DFT results

RPBE run on bcc Tl, (1 1 1)-oriented surface, slab thickness = 9.2 Å (remark: doubtful: it includes the strain energy of another functional's geometry) finished: γ_surf = 0.14 J m-2 [experiment: Tl (phase not stated): mean surface energy = 0.56 J/m² (553 K)]
DFT (PBEsol) run on Ti2FeS4 (space group C2/m), (0 0 1)-oriented surface, slab thickness = 15.2 Å (remark: doubtful) finished: γ_surf = 1.70 J m-2